Formula; Space group; Theory; Result
ordered ThSe0.5S1.5; Pmn2_1, #31; rev-vdW-DF2; atomic volume 22.9 Å³ per atom
V2(PO4)N; Fdd2, #43; r2SCAN+rVV10; "largest altermagnetic band splitting 0.08 eV; avg. altermagnetic splitting ΔE_avg 0.013 eV; stabilization energy of the best altermagnetic state over the best non-altermagnetic state 23.4 meV per magnetic atom"